First-principles data

Within r2SCAN, La2RhSi3 (P6/mmm, #191) is found to have a calculated band gap of 0.00 eV. Within HSE06, La2Pt2O7 (Fd-3m) is found to have a calculated band gap of 2.51 eV. NaAsTeO6 (P-31c, #163) was studied in HSE06, where its calculated band gap equals 4.76 eV. RbZnBr3 (P2_1, #4) was studied in DD-RSH-CAM with spin-orbit coupling, where its calculated band gap equals 7.12 eV. Within r2SCAN, Co8Ni8Si32B (P4/mmm, #123) (spin polarization neglected) is found to have a calculated band gap of 0.00 eV. Within r2SCAN, potassium aluminum sulfate (KAl(SO4)2) (P-3m1, #164) is found to have a calculated band gap of 6.59 eV. In5SnSb3Te (P1, #1) was studied in HSE06, where its calculated band gap equals 0.21 eV. CdZn2S3 (Cc, #9) was studied in an optimally tuned hybrid with spin-orbit coupling, where its calculated band gap equals 3.43 eV. Within HSE06, CuMnGaS3 (Cm) is found to have a calculated band gap of 2.09 eV. Within r2SCAN, Sr23LuZr4O32 (Cmmm, #65) is found to have a calculated band gap of 0.00 eV. Within r2SCAN, HfTi2O6 (C2/m, #12) is found to have a calculated band gap of 3.45 eV. ThZr7O8Se8 (R3) was studied in r2SCANh, where its calculated band gap equals 2.73 eV.